Formula	Symmetry	Functional	Remark	Formation energy per atom [eV atom⁻¹]
ordered W1.5Mo1.5Al	Pmm2	r²SCAN	-	-0.17
CrMn2Ga	P4/mmm	SevenNet-0 (machine-learned potential)	doubtful: it relaxed to a cell whose proportions differ from the given one's by over 8%	-0.08